Calculated properties

1. YAgSSe (space group P2_1): DFT-r2SCAN (remark: without LO-TO splitting) highest optical phonon frequency at Γ 285 1/cm
2. Ra2ZrSnO6 (space group Fm-3m), +1% biaxial strain parallel to (001): DFT-r2SCAN (remark: without LO-TO splitting) highest optical phonon frequency at Γ 720 1/cm
3. ordered In0.25Ga0.75Se0.875S0.125 (space group P3m1): rVV10 (remark: doubtful: the gap is so narrow that the bands may be inverted) me* 0.06 m_0
4. zinc gallate (space group Imma): DFT-r2SCAN me* 0.25 m_0
5. W3Zn2CdGe6 (space group Fmmm): DFT-r2SCAN theoretical density 10.64 g/cm3, mean nearest-neighbour distance 2.689 Å, lattice parameter a 5.483 Å, unit-cell parameter b 7.920 Å, c 17.69 Å, mean distance between the germanium site and the 12 closest atoms 2.836 Å
6. WAu4 (space group R-3m): DFT-PBEsol frequency of the lowest Γ-point optical mode (negative values denote imaginary frequencies) 31.78 1/cm
7. zinc molybdate (space group P2/c), biaxially strained by -4.5% in the (100) plane, cell otherwise fixed: DFT-PBEsol E_strained − E_unstrained 53.06 meV per atom, mean in-plane normal stress in the tension-positive convention -19.30 GPa
8. Ba2CdO3 (space group P-3m1): LAK cell volume per atom 18.8 Å^3/atom
9. MgTlBiCl6 (space group P312): DFT (LDA) (remark: doubtful: it relaxed to a cell whose proportions differ from the given one's by over 8%) formation energy per atom -1.49 eV/atom
10. Mg2ZnN2 (space group I4/mmm), -2.4% biaxial strain parallel to (100): DFT-PBEsol cell volume per atom 11.4 Å^3/atom
11. YAl (space group Cmcm): DFT (LDA) cell volume per atom 23.1 Å^3/atom
12. PdAuIn2 (space group P-3m1): PET-OMat-S (machine-learned potential) (remark: without LO-TO splitting) highest optical phonon frequency at Γ 167 1/cm
13. CdPt5Sb (space group P4/mmm): DFT-r2SCAN theoretical density 16.45 g/cm3, mean nearest-neighbour distance 2.720 Å, lattice parameter a 3.990 Å, c 7.666 Å, mean distance between the antimony site and the 8 closest atoms 2.679 Å
14. Al2Te5 (space group Cmc2_1): HSE06+D3 cell volume per atom 33.2 Å^3/atom
15. BaSr3Co2Pd2N2 (space group Fmmm), +1% biaxial strain in the (010) plane: PET-MAD-S 1.6 (machine-learned potential) (remark: without LO-TO splitting) highest optical phonon frequency at Γ 800 1/cm
16. Ba4Se3Te (space group I4/mmm), +0.5% uniaxial strain along [110]: DFT-r2SCAN lattice parameter a 6.776 Å, c 13.49 Å, theoretical density 4.901 g/cm3, mean nearest-neighbour distance 3.332 Å, shortest Ba–neighbor distance in the first coordination shell 3.259 Å, longest center-to-vertex distance in the Ba coordination polyhedron 3.485 Å
17. InAlS2 (space group P-1): SCAN+rVV10 mh* (harmonic average over directions) 0.535 m_0
18. FrAt (space group Pm-3m): optB88-vdW cell volume per atom 52.8 Å^3/atom
19. Ge2SnTe4 (space group C2/m): DFT-PBEsol formation energy per atom -0.10 eV/atom
20. γ-titanium aluminide (space group P4/mmm), uniaxial strain ε = -2% along [001]: PET-MAD-S 1.6 (machine-learned potential) frequency of the lowest Γ-point optical mode (negative values denote imaginary frequencies) 293.9 1/cm
21. LiCuGa2Se4 (space group I-4): r2SCAN+rVV10 formation energy per atom -0.80 eV/atom
22. Sc4Se3STe2 (space group C2), -2% biaxial strain in the (010) plane: DFT-r2SCAN lattice parameter a 6.487 Å, unit-cell parameter b 12.86 Å, c 6.487 Å, theoretical density 4.508 g/cm3, mean nearest-neighbour distance 2.653 Å, shortest Te–neighbor distance in the first coordination shell 2.883 Å
23. Mn3Si2Al (space group Cmmm), keeping the Mn3Ga2Al lattice: DFT-PBEsol frequency of the lowest Γ-point optical mode (negative values denote imaginary frequencies) 171.7 1/cm
24. Sn7C (space group P-43m): AM05+SOC formation energy per atom 0.41 eV/atom
25. ordered Ge0.25Sn0.125Si0.625 (space group Cm): DFT-r2SCAN highest Gamma-point phonon wavenumber of the calculated cell 495.0 1/cm, ΔH_mix relative to GeSi3 (Cmme) and GeSn3 (Cmme) 53.78 meV per atom
26. Sc4Zn3Al (space group R-3m): DFT-r2SCAN electrical resistivity at 300 K 26.7 micro-ohm cm
27. TiIrNiZn (space group I-4m2): DFT-PBEsol bulk modulus K 213 GPa
28. ZnLuGaSe2STe (space group P1): DFT-r2SCAN mh* (harmonic average over directions) 0.496 m_0, Voigt–Reuss–Hill shear modulus 13.25 GPa, polycrystalline Young's modulus (Hill) 34.91 GPa, VRH Poisson's ratio 0.317, longitudinal acoustic velocity (polycrystalline average) 3.012 km/s
29. FeNi3 (space group P4/mmm), keeping the FePt3 lattice: PBEsol+DMFT max. long-lived d moment (PM state) 2.883 μB, max. instantaneous d moment 2.987 μB
30. VNbAs2P2 (space group Cm): DFT (LDA) (remark: doubtful: it includes the strain energy of another functional's geometry) formation energy per atom -0.60 eV/atom
31. Rb4SSe (space group P4/mmm): DFT (LDA) calculated min. direct gap 1.791 eV
32. Na2BaSrBi2 (space group P-4m2): DFT-r2SCAN me* 0.16 m_0